Calculations on a knocked-on antimony atom in Sb2Te3 (tetradymite structure, primary knock-on atom coordinated by 6 Te, 140-atom simulation cell at 0 K with the r2SCAN+rVV10 lattice, recoil roughly parallel to one bond, toward the neighbour (about 3° off), 3° from the nearest bond direction, 54° from [0001], straight-line path passing 0.1 Å from the Te atom 3.0 Å ahead) with r²SCAN molecular dynamics (remark: not checked against measurements) yield a displacement threshold T_d for residual damage of any type of 13.7 eV and a TDE for Frenkel pair production (PKA or any other atom) of 13.7 eV.
With r²SCAN molecular dynamics, we obtain for a knocked-on gallium atom in hexagonal GaN (P63mc, no. 186) (wurtzite, coordinated by 4 N, 192-atom supercell at 0 K, recoil direction about 3° from [10-10] and 59° from the direction to a bonded neighbor, impact parameter 0.6 Å with the N atom 3.7 Å ahead) (remark: not checked against measurements) a displacement threshold T_d for residual damage of any type of 49.1 eV and a TDE for Frenkel pair production (PKA or any other atom) of 49.1 eV.